Calculated properties

α-cristobalite SiO2(101) with a single-silanol density of 4.9 nm⁻², band of the Si-O stretch of OH bonded to Hf and Si (one mode per cell) at the reacting site after the step O-HfCl3* + NH3 → O-HfCl2(NH2)* + HCl (earlier: HfCl4 binds at O-H and loses Cl as HCl), lateral cell size 1.6 nm² by PBEsol (remark: another conformer than in r2SCAN+rVV10; the product may have lower forms) -> mean length of the stretching bonds 1.680 Å
LaF3(0001) surface, reaction La(tfac)2* + F* → La vacancy + LaF(tfac)2(g) (tfac = trifluoroacetylacetonate) at a top La atom (originally bonded to 9 F), lateral cell area of 1.33 nm² by ωB97M-V//r²SCAN+rVV10 (remark: not checked against measurements; a state may be metastable) -> desorption energy of the etch product 5.98 eV
Si(100)-(2×1), with one F on each dimer atom, one impact of a neutral 35 eV Ar atom, incident along the normal, aimed at a point 0.1 Å from the highest atom, which is F, on a line that passes 0.11 Å from F 1.5 Å above the top and 0.60 Å from Si at the top, slab at 0 K, depths below the host's highest atom, negative above it by r²SCAN molecular dynamics (remark: one trajectory, not a mean) -> gain in potential energy (at 1 fs) -0.01 eV, gain in potential energy (at 6 fs) 0.14 eV, gain in potential energy (at 11 fs) 2.10 eV, gain in potential energy (at 16.6 fs) 12.31 eV, gain in potential energy (at 19.4 fs) 15.97 eV, gain in potential energy (at 32.2 fs) 4.43 eV
beta-Ga2O3, cobalt-for-gallium substitution (Co_Ga), Ga site with 6 O ligands, mean bond length 2.00 Å, net spin moment 2 μB when the charge is 0 and 3 μB when it is -1, metastable geometry at charge 0 by DD-r²SCAN + one-dimensional multiphonon theory with HSE06 coupling (remark: a lower electronic state was found; other routes probably dominate; depends on where the coupling is taken; such values missed their lab check badly, and real capture can be far faster) -> direct multiphonon capture cross-section at 300 K (electron capture at charge 0) 8.1e-23 cm²
amorphous indium gallium zinc oxide with an atomic ratio of In:Ga:Zn = 3:1:2, In atom (with a share of the trapped electrons; neighbours O at 2.10, 2.20, 2.33 and 2.42 Å; nearest metal In at 2.78 Å; 1.88 Å from the defect) at an O vacancy (charge 0; the missing O was bonded to 3 In and 1 Ga; nearest metals In at 1.9 Å, In at 2.1 Å, In at 2.3 Å, Ga at 2.9 Å and Zn at 3.3 Å) by r2SCAN (remark: not checked against measurements; a learned potential made the glass; with the core hole its sign may differ) -> initial-state In 1s binding-energy shift (relative to its element's mean in the defect-free film) 0.38 eV, initial-state In 1s binding-energy shift (relative to the same atom without the defect) -0.03 eV
bare m-HfO2(-111) surface, surface O atom (bonded to 2 Hf, and to Al of the adsorbate; level with the adsorbate-free surface's top heavy atom) beside intact adsorbed AlMe3, θ = 0.76 nm⁻² by PBEsol ΔSCF on r²SCAN+rVV10 geometries (remark: its lab check passed, but had no case like this) -> core-level O 1s binding energy (from the vacuum level of the adsorbate-free surface, calibrated to one measured line) 535.27 eV, core-level O 1s binding-energy shift (relative to the substrate's own line) -0.39 eV
thermal ALD of Mo on Mo(110) from Mo(C6H6)2, then (CH3)3CNH2, doses: 10 Pa for 2 s then 100 Pa for 10 s, with 5 s purges by a mean-field microkinetic model on optB88-vdW//rev-vdW-DF2 (worse than guessing on published processes) (remark: this model missed its lab check; the model has no sink for the precursor's carbon, so any that stays limits growth; no growth of Mo, with solid C favoured; that may be false, as this functional puts deposition too far uphill; the precursor alone deposits more if its residues can form a compound) -> net Mo growth per cycle (300 °C) 0.00 atoms/nm²
vacuum-separated Hf0.5Zr0.5O2 (101) slab containing 6 cation planes and constructed from the tetragonal structure (space group P42/nmc), indexed on a 3.6 × 3.6 × 5.2 Å cell, Hf and Zr in alternate planes, bare, doped with 1 Ce for Hf per 45 Å² cell, dopants in the outermost cation layer by r²SCAN+rVV10 (remark: this method missed its lab check) -> segregation energy from the film's middle (negative if favorable) -1.116 eV per Ce
amorphous In-Ga-Zn oxide (In:Ga:Zn = 5:1:3), O atom (bonded to 4 In; 3.99 Å from the defect) at an O vacancy holding one H (charge +1; as H on metal; the missing O was bonded to 3 In and 1 Zn; nearest metals Zn at 1.9 Å, In at 2.1 Å, In at 2.2 Å, In at 2.8 Å and Zn at 3.0 Å) by HSE06 on r²SCAN geometries (remark: such values missed their lab check; a learned potential made the glass) -> quadrupole coupling C_Q of ¹⁷O -2.72 MHz
zincblende GeSi, scandium-for-silicon substitution (Sc_Si) by r2SCAN (remark: a lower state may be missing) -> unpaired electrons (charge 0) 1, unpaired electrons (charge -1) 0.0
isolated aluminum adatom on the clean (0001) face of alpha-phase Al2O3 by r²SCAN+rVV10 -> distance to the nearest O atom (at its lowest site) 1.91 Å, height above the clean surface's outermost atom (at its lowest site) 1.12 Å, Bader charge (at its lowest site) 1.33 e, magnitude of its Hirshfeld spin moment (at its lowest site) 0.09 μB
monoclinic ZrO2 (P21/c), Cd on Zr's site, net spin 0 μB at charge 0 and 1 μB at charge -1 by HISS (remark: a lower electronic state was found; one charge is never the lowest (negative U); one vibration describes it poorly; from an extrapolated curve; such barriers missed their lab check, and real ones can be far lower) -> classical capture barrier from the configuration-coordinate curves (electron capture at charge 0) 0.04 eV, Marcus capture barrier (electron capture at charge 0) 0.00 eV
the reaction CH3CH2I* → CH2CH2I* + H* on Ru(0001) precovered with 9.8 CO per nm², 1.02 nm² cell by harmonic transition-state theory on RPBE//rev-vdW-DF2 (remark: only an estimate, as no saddle converged; further bonds break past the saddle; the reactant is unbound in this method, so this means little) -> log10 of the forward rate constant in s⁻¹ (200 °C) -5.8, log10 of the forward rate constant in s⁻¹ (300 °C) -2.7, log10 of the forward rate constant in s⁻¹ (400 °C) -0.6
anatase-type TiO2 containing 1 interstitial Li and 1 Ti-site In for every 16 formula units, most stable of the arrangements considered, mechanically free, symmetry Pm by r²SCAN+rVV10 (remark: not checked against measurements; functionals give different space groups) -> effective coordination number of Ti 5.9, largest displacement of Ti from its ideal site 0.08 Å, largest displacement of O from its ideal site 0.27 Å, mean bond length of Li 1.932 Å, shortest bond of Li 1.901 Å, effective coordination number of Li 4.5
amorphous indium gallium zinc oxide with an atomic ratio of In:Ga:Zn = 2:1:3, O atom (bonded to 1 In and 3 Zn; to 4 Zn without the defect; 2.79 Å from the defect) at interstitial H (charge -1; as H on metal; nearest metals Zn at 1.7 Å, Zn at 1.7 Å, Zn at 2.5 Å, Zn at 2.7 Å and In at 3.0 Å) by r2SCAN (remark: not checked against measurements; a learned potential made the glass; usually not the lowest form at this charge; includes a lasting rearrangement of the glass; without the cell's charged background, about 0.2 eV higher per unit of positive charge; with the core hole its sign may differ) -> initial-state O 1s binding-energy shift (relative to its element's mean in the defect-free film) -0.04 eV, initial-state O 1s binding-energy shift (relative to the same atom without the defect) 0.02 eV
amorphous In-Ga-Zn oxide (In:Ga:Zn = 2:1:2), O atom (bonded to 1 Ga and 2 Zn; 2.95 Å from the defect) at two interstitial H from a split H2 (charge 0; as one H on metal and a hydroxyl; the metals nearest to either H are In at 1.9 Å, Zn at 2.4 Å, Zn at 2.4 Å, Zn at 2.5 Å and Zn at 2.5 Å) by LAK on r²SCAN geometries (remark: such values missed their lab check; a learned potential made the glass) -> quadrupole coupling C_Q of ¹⁷O -2.93 MHz
a-InGaO (In:Ga = 1:5), O atom (bonded to 1 In and 2 Ga; 3.32 Å from the defect) at an O vacancy (charge +2; the missing O was bonded to 3 Ga; nearest metals Ga at 1.9 Å, Ga at 1.9 Å, Ga at 2.0 Å, Ga at 3.5 Å and Ga at 3.6 Å) by HSE06 on r²SCAN geometries (remark: such values missed their lab check; a learned potential made the glass) -> quadrupole coupling C_Q of ¹⁷O 5.76 MHz
clean (10-10) facet of GaN, ordered monolayer of the carboxylic acid C12H22O2 (R-COOH → RCOO* + H*, R = undec-10-enyl, H* on a surface anion), grafting density 4.06 molecules/nm², 2 per simulation cell by rev-vdW-DF2 (remark: not checked against measurements) -> reaction energy per molecule (from the uncoated surface and the gas, negative if favourable) -3.84 eV, reaction energy per area (from the uncoated surface and the gas, negative if favourable) -15.6 eV/nm²
Si-terminated bare CoSi2(111) surface (outermost trilayer Si-Co-Si), C atom (bonded to 3 H and C; one of 2 alike) of intact adsorbed iPrOH, θ = 0.91 nm⁻² by r²SCAN ΔSCF on r²SCAN+rVV10 geometries (remark: not checked against measurements) -> initial-state part of the C 1s shift (relative to C bonded to 3 H and C in gaseous iPrOH, a mean over 2 such atoms, after adding the adsorbate-free surface's work function) 1.73 eV
interstitial H atom close to the interface of amorphous SiO2 with single-layer MoS2, 0.4 Å from interface 2 on the monolayer MoS2 side, q = +1: bonded to 1 O, q = -1: bonded to 1 S by HSE06+D3(BJ) (remark: one site in one model; a metastable level; this method missed its lab check; includes rebonding) -> vertical level above valence band of monolayer MoS2 (charge 0 to +1) 0.73 eV, relaxation energy after the vertical transition (charge 0 to +1) 1.34 eV, mass-weighted displacement ΔQ between the charge states (+1/0) 3.6 amu^½ Å
fluorine-terminated rutile SnO2(110) at 9.3 F nm⁻², reaction Sn* + 4 F* + 3 C2H6(g) → Sn vacancy + SnF(C2H5)3(g) + 3 HF(g) at a top Sn atom (originally bonded to 5 O and 1 F), lateral cell area of 1.29 nm² by HSE06-D3(BJ)//r²SCAN+rVV10 (remark: r2SCAN+rVV10 missed its lab check on which materials etch; sensitive to the slab's thickness) -> overall reaction energy per atom removed 7.53 eV
O at the Mo(110)/bilayer graphene coincidence interface, 1 solute per 1.12 nm², 16:22 surface-cell coincidence, twist 6.2°, graphene strain -0.1% and -2.6% by rev-vdW-DF2 (remark: not checked against measurements; an idealized interface, with no sites tried inside the graphene) -> segregation energy from an interstitial site in bulk Mo (negative if bound) (most stable site) -2.99 eV
zinc- and zirconium-codoped wurtzite AlN, with 8.33% and 8.33% of cation sites occupied, respectively, (0001) film biaxially strained by 0%, one Al40Zn4Zr4N48 SQS, P reversal in 48 f.u., lowest path found, path unconstrained by r²SCAN+rVV10 (remark: not checked against measurements) -> switching barrier 87.2 meV per formula unit
4H-SiC, iron-for-silicon substitution (Fe_Si), 4H stacking, hexagonal Si position, Q = +2, 2 unpaired electrons per defect, N_def = 1·10²⁰ cm⁻³, RTA solution at 300 K without free-carrier scattering by r²SCAN + T-matrix and Boltzmann transport (remark: this method missed its lab check on dopants that give free carriers; the defect's scattering is probably a little low; leaves out scattering by the defect's spin or reorientation) -> phonon frequency (below which 50% of the heat is carried) 3.3 THz, phonon mean free path (below which 50% of the heat is carried) 1300 nm
bixbyite In2O3, palladium-for-indium substitution (Pd_In), charge 0, spin 1/2, on the In site with 6 O at a mean 2.18 Å, about Ci symmetry, nucleus: O with 3 In at 2.11 to 2.18 Å and 1 Pd at 2.27 Å, 2.27 Å from the atom with the most spin, mean of 2 alike by r²SCAN on HSE06 geometries -> quadrupole coupling eQVzz/h of ¹⁷O 1.49 MHz, net spin on the atom (in its Voronoi cell) 0.141 electrons
P on Mo's site in amorphous Mo2C, mean over sites by r2SCAN (remark: not checked against measurements; a learned potential made the glass; some hops differ from the host atom's; sites were chosen for an easy hop of the host's atom) -> binding energy to a neighbouring Mo vacancy (positive if they attract) -0.02 eV
first transition state in the aqueous oxidation of the Si-C bond of Si(OH)F2-CH2SiH3 (a cluster model of SiC or SiCO) by peracetic acid, 3 further explicit waters, etchant at 1 mol/L, multistep oxidation; at this point: Si-O forms and H transfer by B3LYP-D4/C-PCM -> Si-C distance (bond to the leaving group) 1.853 Å, magnitude of the imaginary frequency 382 cm-1, Si-O distance (forming bond) 2.115 Å, angle between the forming bond and the bond to the leaving group 84 degrees
Ge4SeS3 (P-1), bromine-for-sulfur substitution (Br_S), alloy with ordered site occupancy, 2i crystallographic site with 3 adjacent germanium atoms, 2.44 Å away on average by HSE06 (remark: this method missed its lab check) -> transition level above valence band (+1/-1) 1.44 eV, transition level below conduction band (+1/-1) 0.20 eV
Pca2_1 Hf0.5Zr0.5O2(111) ferroelectric capacitor with Ir(111) electrodes under short-circuit boundary conditions, 10 cation layers, ordered cation arrangement, fcc iridium pseudomorphic to the film, single ferroelectric domain, abrupt junctions, P relative to centrosymmetric cubic fluorite by PBEsol with a finer k-mesh on r²SCAN+rVV10 geometries (remark: the same calculation in r2SCAN+rVV10 missed its lab check; includes any change in the interface's bonding) -> change in the electron barrier on polarization switching (pointing away from the electrode minus toward it) -0.13 eV
conversion of adsorbed AlH(CH3)2Cl and adsorbed NiCl into adsorbed Al(CH3)2Cl and adsorbed NiHCl on Al-terminated Ni2Al3(10-11) by rev-vdW-DF2 (remark: this method puts whole depositions too far uphill) -> reaction energy (each species adsorbed separately) -0.01 eV
SiO2/4H-SiC(11-20) structure after nitridation, C atom (bonded to 1 C at 1.67 Å and 3 Si at 1.93 to 1.94 Å; bonded to the added C; 5.1 Å into the 4H-SiC from the interface) at C on Si's site (charge 0; 3.7 Å into the 4H-SiC from the interface) in a stack by HSE06 (remark: one small model of the interface) -> intrinsic-atomic-orbital (IAO) charge of C (ground state) -0.76 e
Ia-3 In2O3 containing 1.9×10²¹ S atoms/cm³ in place of 4.17% of the O atoms, without spin-orbit coupling, periodic arrangement of neutral dopant atoms, undoped bulk r2SCAN cell dimensions by LAK on r²SCAN geometries (remark: the same calculation in HSE06 missed its lab check; other states lie between the host-like edges) -> calculated change in the band gap on doping (between the host-like band edges) 0.180 eV